Simulation summary

crystal & system & method & remark & result \\
\hline
InP (F-43m) with 6.25% of the In atoms replaced by Sn (1.2×10²¹ cm⁻³) & periodic array of neutral dopants, at the undoped r2SCAN+rVV10 lattice, no spin-orbit coupling & HSE06 on r²SCAN geometries & not checked against measurements; the sampled k-points may miss some valleys & Fermi energy above the conduction band edge for jellium doping of the pure host to the same electron density 1.104 eV \\
SiGe (F-43m) with P replacing 3.7% of the Ge atoms (8.7×10²⁰ cm⁻³) & ordered alloy, periodic array of neutral dopants, at the undoped r2SCAN lattice, no spin-orbit coupling & LAK on r²SCAN geometries & not checked against measurements & Fermi energy above the conduction band edge for jellium doping of the pure host to the same electron density 0.252 eV \\
InGaZnO4 (space group R3m) doped with 1.4×10²¹ cm⁻³ W on 11.1% of the Ga sites & crystal with Ga and Zn in separate layers, periodic array of neutral dopants, at the undoped r2SCAN lattice, site symmetry m, no spin-orbit coupling & DFT (r2SCAN) & not checked against measurements; another form is close in energy, and other methods may prefer it & Fermi energy above the conduction band edge for jellium doping of the pure host to the same electron density 1.344 eV \\
Ge (Fd-3m) with Sb on 3.12% of the Ge sites (1.4×10²¹ cm⁻³) & periodic array of neutral dopants, at the undoped r2SCAN lattice, no spin-orbit coupling, conduction band edge taken at L & TASK on r²SCAN geometries & not checked against measurements & rigid-band EF − E_CBM of the pure host at equal electron concentration 0.564 eV; D(EF) for rigid bands of the pure host at matched electron density 6.5e+21 per eV per cm³ \\
InAs (F-43m) with Te replacing 3.7% of the As atoms (6.6×10²⁰ cm⁻³) & periodic array of neutral dopants, at the undoped r2SCAN+rVV10 lattice, no spin-orbit coupling & TASK on r²SCAN geometries & not checked against measurements; the sampled k-points may miss some valleys & Fermi energy above the conduction band edge for jellium doping of the pure host to the same electron density 1.288 eV \\
crystalline InGaZnO4 (R3m) containing 7.7×10²⁰ cm⁻³ of substitutional Nb on 6.25% of the Ga positions & crystal with Ga and Zn in separate layers, periodic array of neutral dopants, at the undoped r2SCAN lattice, site symmetry m, no spin-orbit coupling & LAK on r²SCAN geometries & not checked against measurements; another form is close in energy, and other methods may prefer it & rigid-band EF − E_CBM of the pure host at equal electron concentration 0.971 eV; D(EF) for rigid bands of the pure host at matched electron density 1.5e+21 per eV per cm³ \\
InAs (F-43m) with 6.25% of the In atoms replaced by Ge (1.1×10²¹ cm⁻³) & periodic array of neutral dopants, at the undoped r2SCAN+rVV10 lattice, no spin-orbit coupling & HSE06 on r²SCAN geometries & not checked against measurements & rigid-band EF − E_CBM of the pure host at equal electron concentration 1.501 eV; D(EF) for rigid bands of the pure host at matched electron density 5e+21 per eV per cm³ \\
3C-SiC (space group F-43m) doped with 3.0×10²¹ cm⁻³ As occupying 6.25% of the C sites & periodic array of neutral dopants, at the undoped r2SCAN lattice, no spin-orbit coupling & LAK on r²SCAN geometries & not checked against measurements & rigid-band EF − E_CBM of the pure host at equal electron concentration 0.940 eV; D(EF) for rigid bands of the pure host at matched electron density 5.6e+21 per eV per cm³ \\
GaAs (F-43m) with Sn replacing 3.12% of the Ga atoms (6.9×10²⁰ cm⁻³) & periodic array of neutral dopants, at the undoped r2SCAN lattice, no spin-orbit coupling & LAK on r²SCAN geometries & not checked against measurements; the sampled k-points may miss some valleys & Fermi energy above the conduction band edge for jellium doping of the pure host to the same electron density 0.592 eV \\
GaAs (F-43m) with Ge on 1.56% of the Ga sites (3.4×10²⁰ cm⁻³) & periodic array of neutral dopants, at the undoped r2SCAN lattice, no spin-orbit coupling & TASK on r²SCAN geometries & not checked against measurements & rigid-band EF − E_CBM of the pure host at equal electron concentration 0.539 eV; D(EF) for rigid bands of the pure host at matched electron density 2.5e+21 per eV per cm³ \\
germanium-doped P6₃mc ZnO with 2.08% substitution on the zinc sublattice (8.8×10²⁰ dopant atoms/cm³) & periodic array of neutral dopants, at the undoped r2SCAN lattice, no spin-orbit coupling & TASK on r²SCAN geometries & not checked against measurements; the Fermi level is uncertain & Fermi level position above the CBM 1.412 eV \\
InGaZnO4 (space group R3m) doped with 3.1×10²¹ cm⁻³ Si on 25% of the In sites & crystal with Ga and Zn in separate layers, periodic array of neutral dopants, at the undoped r2SCAN lattice, no spin-orbit coupling & DFT (r2SCAN) & not checked against measurements & Fermi level position above the CBM 1.925 eV \\
oxygen-doped P6₃mc GaN with 1.39% substitution on the nitrogen sublattice (6.1×10²⁰ dopant atoms/cm³) & periodic array of neutral dopants, at the undoped r2SCAN lattice, no spin-orbit coupling & TASK on r²SCAN geometries & not checked against measurements & Fermi energy above the conduction band edge for jellium doping of the pure host to the same electron density 0.947 eV \\
indium-doped P6₃mc ZnO with 2.08% substitution on the zinc sublattice (8.8×10²⁰ dopant atoms/cm³) & periodic array of neutral dopants, at the undoped r2SCAN lattice, no spin-orbit coupling & LAK on r²SCAN geometries & not checked against measurements & rigid-band EF − E_CBM of the pure host at equal electron concentration 1.024 eV; D(EF) for rigid bands of the pure host at matched electron density 1.7e+21 per eV per cm³ \\
InGaZnO4 (space group R3m) doped with 3.1×10²¹ cm⁻³ Zr on 25% of the In sites & crystal with Ga and Zn in separate layers, periodic array of neutral dopants, at the undoped r2SCAN lattice, no spin-orbit coupling & LAK on r²SCAN geometries & not checked against measurements & rigid-band EF − E_CBM of the pure host at equal electron concentration 1.952 eV; D(EF) for rigid bands of the pure host at matched electron density 3.4e+21 per eV per cm³ \\
GaN (P63mc) at a doping level of 2.7×10²¹ cm⁻³ (6.25% substitution of Ga by Si) & periodic array of neutral dopants, at the undoped r2SCAN lattice, no spin-orbit coupling & LAK on r²SCAN geometries & not checked against measurements & rigid-band EF − E_CBM of the pure host at equal electron concentration 1.853 eV; D(EF) for rigid bands of the pure host at matched electron density 3.6e+21 per eV per cm³ \\
crystalline InGaZnO4 (R3m) containing 7.7×10²⁰ cm⁻³ of substitutional Hf on 6.25% of the In positions & crystal with Ga and Zn in separate layers, periodic array of neutral dopants, at the undoped r2SCAN lattice, site symmetry 3m, no spin-orbit coupling & TASK on r²SCAN geometries & not checked against measurements; another form is close in energy, and other methods may prefer it & Fermi level position above the CBM 0.902 eV \\
Hf-doped β-Ga2O3 (C2/m, 2.5% of Ga sites substituted, 9.5×10²⁰ cm⁻³) & periodic array of neutral dopants, site beside 6 O, at the undoped r2SCAN lattice, no spin-orbit coupling & HSE06 on r²SCAN geometries & not checked against measurements & Fermi level position above the CBM 1.048 eV \\
InP (F-43m) with Si replacing 1.56% of the In atoms (3.1×10²⁰ cm⁻³) & periodic array of neutral dopants, at the undoped r2SCAN+rVV10 lattice, no spin-orbit coupling & LAK on r²SCAN geometries & not checked against measurements & rigid-band EF − E_CBM of the pure host at equal electron concentration 0.729 eV; D(EF) for rigid bands of the pure host at matched electron density 2.4e+21 per eV per cm³ \\
beta-Ga2O3 (C2/m) containing 1.6×10²¹ hafnium atoms per cubic centimeter in place of 4.17% of its gallium atoms & periodic array of neutral dopants, site beside 6 O, at the undoped r2SCAN lattice, site symmetry m, no spin-orbit coupling & LAK on r²SCAN geometries & not checked against measurements & rigid-band EF − E_CBM of the pure host at equal electron concentration 1.339 eV; D(EF) for rigid bands of the pure host at matched electron density 2.3e+21 per eV per cm³ \\
Si3Ge (P-4m2) with Te on 2.08% of the Si sites (7.5×10²⁰ cm⁻³) & ordered alloy, periodic array of neutral dopants, site beside 2 Si and 2 Ge, at the undoped r2SCAN lattice, site symmetry mm2, no spin-orbit coupling & DFT (r2SCAN) & not checked against measurements; another form is close in energy, and other methods may prefer it & rigid-band EF − E_CBM of the pure host at equal electron concentration 0.539 eV; D(EF) for rigid bands of the pure host at matched electron density 7e+21 per eV per cm³ \\
heavily arsenic-doped 3C-SiC (F-43m) with 0.926% silicon-site substitution (4.5×10²⁰ cm⁻³) & periodic array of neutral dopants, at the undoped r2SCAN lattice, no spin-orbit coupling & LAK on r²SCAN geometries & not checked against measurements & Fermi level position above the CBM 0.292 eV \\
GaN (P63mc) at a doping level of 1.2×10²¹ cm⁻³ (2.78% substitution of Ga by Ge) & periodic array of neutral dopants, at the undoped r2SCAN lattice, no spin-orbit coupling & HSE06 on r²SCAN geometries & not checked against measurements & Fermi energy above the conduction band edge for jellium doping of the pure host to the same electron density 1.370 eV \\
niobium-doped P6₃mc ZnO with 2.08% substitution on the zinc sublattice (8.8×10²⁰ dopant atoms/cm³) & periodic array of neutral dopants, at the undoped r2SCAN lattice, site symmetry m, no spin-orbit coupling & TASK on r²SCAN geometries & not checked against measurements; another form is close in energy, and other methods may prefer it; the Fermi level is uncertain; dopant states pin the Fermi level, so the carrier count is an estimate & Fermi level position above the CBM 1.253 eV \\